r²SCAN run on perfect face-centred cubic Cu, minimal cell that admits no slip, under tension along the (117) plane normal at 0 K, no transverse strain or shear, positive stress means tension finished: normal stress at 0% elongation = 0.0 GPa, normal stress at 3% elongation = 5.4 GPa, normal stress at 6% elongation = 10.1 GPa, normal stress at 9% elongation = 14.1 GPa, normal stress at 12% elongation = 17.2 GPa, normal stress at 15% elongation = 19.9 GPa